Calculated properties

Q: What does PBEsol give for a neutral Pt vacancy in MgSc2Pt2 (P4/mbm) (30-atom cell)?
A: The density of states within about 0.4 eV of the Fermi energy is 0.749 states/eV per atom.

Task: estimate the HSE06 result for the (010) surface plane of ZnCd₂Se₃ (Imm2) (6.3 Å film).
Answer: conduction band minimum below the vacuum level 3.65 eV

Q: What does r2SCAN give for PbTi₂Ba₃O₉ (Amm2)?
A: The theoretical widest band gap in the vicinity of the Fermi level is 1.112 eV and the theoretical gap between the highest occupied and lowest unoccupied levels is 1.112 eV.

Task: estimate the HSE06 result for the (010) surface plane of Zn₂SrF₆ (C2/m) (8.0 Å film).
Answer: surface energy per unit area 0.41 J/m2

Q: What does HSE06 give for the (100) surface plane of NbSe₄ (P4/mcc) (5.9 Å film) (remark: doubtful: it includes the strain energy of another functional's geometry)?
A: The surface energy per unit area is -0.05 J/m2.

Q: What does HSE06 give for the (110) surface of MoNiCu2 (P4mm) (3.7 Å film) (remark: doubtful: it includes the strain energy of another functional's geometry)?
A: The surface energy per unit area is 1.97 J/m2.

Q: What does HSE06 give for Fe8Al2Si (C2/m)?
A: The magnetization M is 1.86 μB/atom.

Task: estimate the rev-vdW-DF2 result for Hf₂ZrS₆ (P3̄1m).
Answer: formation energy -1.72 eV/atom